First-principles data

Formula  Symmetry  Theory  Shear modulus [GPa]  Young's modulus [GPa]
Zr4BN3  Pm-3m  DFT-r2SCAN  160  390
trigonal indium hafnium sulfide In2Hf3S6  P-31m  DFT-r2SCAN  18  47
hexagonal WP6O9  P63/mmc  DFT-r2SCAN  92  225
tetragonal cesium terbium nickel arsenide CsTb3Ni8As8  P4/mmm  DFT-r2SCAN  37  96
tetragonal vanadium diantimonide (VSb2)  I4/mcm  DFT-PBEsol  54  139
AuGa3As2Te2  P-4m2  DFT-r2SCAN  28  73
Rb3Bi7O9Se3  P63  DFT-r2SCAN  9  25
monoclinic cesium indium arsenide Cs6InAs3  P21/m  r²SCAN+rVV10  10  25
triclinic Al3MgB3O10  P-1  DFT-r2SCAN  161  391
Pt3Ga2Si4  Pmmn  DFT-r2SCAN  32  89
K2Ta3S6  P63/mcm  DFT-r2SCAN  39  99
orthorhombic Sc5Sb2Te2  Cmce  r²SCAN+rVV10  38  98
orthorhombic Cu3FeCaBaAs4  Cmmm  DFT-r2SCAN  32  82
triclinic Al9Mg7Sr2BaCsN16  P1  DFT-r2SCAN  87  212
tetragonal zirconium antimonide Zr3Sb  P42/n  DFT-r2SCAN  48  126
tetragonal platinum titanium oxide PtTi2O6  P42/mnm  DFT-r2SCAN  98  258
tetragonal lanthanum neodymium aluminum bromide La2NdAlBr3  P4/mmm  r²SCAN+rVV10  27  68
rhombohedral intermetallic LiIrPt3Zn3  R-3m  DFT-r2SCAN  65  175
rhombohedral scandium titanium nitride Sc5Ti3N8  R-3m  DFT-r2SCAN  189  450
tetragonal intermetallic Fe3Co7  P4/mmm  DFT-r2SCAN  113  285
hexagonal niobium indium carbide Nb6In3C4  P-6m2  DFT-r2SCAN  105  262
orthorhombic Zr8KGe8Sb4Te4  Cmmm  r²SCAN+rVV10  35  87
Nb4CN2  I4/mmm  DFT-PBEsol  158  399
NaZr2CS2  P-3m1  DFT-r2SCAN  69  169